According to r2SCAN+rVV10, rhombohedral AcLaAs2 (R-3m) has an electron band mass of 0.17 m0.

At the r2SCAN+rVV10 level, trigonal ScCeCs2Se4 (P-3m1) shows an electron band mass of 0.77 m0.

At the r2SCAN+U level, orthorhombic FeSr2O3 (Immm) shows an electron band mass of 0.62 m0.

According to r2SCAN+U, tetragonal FeZnGeO4 (P4122) has an electron band mass of 0.34 m0.

At the r2SCAN+U level, rhombohedral Cr3NiO6 (R3) shows an electron band mass of 5.80 m0.

At the r2SCAN+rVV10 level, monoclinic ThK2S3 (C2/m) shows an electron band mass of 0.95 m0.

According to DFT (r2SCAN), RbSbF6 (R-3) has an electron band mass of 0.87 m0.

At the DFT (r2SCAN) level, Na3Sc3RhO8 (R-3m) shows an electron band mass of 3.60 m0.

At the DFT (r2SCAN) level, orthorhombic CuAgLi2S2 (Ibam) shows an electron band mass of 0.50 m0.

According to r2SCAN+rVV10, monoclinic C7H4N2O2Se (P21) has an electron band mass of 16.00 m0.

According to DFT (r2SCAN), monoclinic ytterbium oxyhydroxide has an electron band mass of 23.00 m0.

According to DFT (r2SCAN), cubic ZnCu5O8 (F-43m) has an electron band mass of 2.10 m0.

At the DFT (r2SCAN) level, cubic IrRb3H6 (Fm-3m) shows an electron band mass of 0.59 m0.

According to r2SCAN+rVV10, orthorhombic vanadium dioxyfluoride (Pnma) has an electron band mass of 4.80 m0.

At the r2SCAN+rVV10 level, NaCePo2 (R-3m) shows an electron band mass of 18.00 m0.

According to DFT (r2SCAN), monoclinic Th2FeSe5 (C2/c) has an electron band mass of 5.80 m0.

At the r2SCAN+rVV10 level, rhombohedral AcCaAsTe (R3m) shows an electron band mass of 0.36 m0.

According to r2SCAN+rVV10, C10H12La2O16 (P21/c) has an electron band mass of 21.00 m0.

According to DFT (r2SCAN), trigonal RbNaB2H8 (P3m1) has an electron band mass of 0.79 m0.

At the DFT (r2SCAN) level, CsMgPO4·6H2O (F-43m) shows an electron band mass of 0.52 m0.

At the r2SCAN+rVV10 level, C12H17NOZn (P-1) shows an electron band mass of 5.50 m0.

According to DFT (r2SCAN), Cu2FeGeS4 (I-42m) has an electron band mass of 3.80 m0.

According to r2SCAN+rVV10, rhombohedral NpSm3K4S8 (R-3m) has an electron band mass of 0.56 m0.

According to DFT (r2SCAN), rhombohedral PuLa3K3O8 (R-3m) has an electron band mass of 9.10 m0.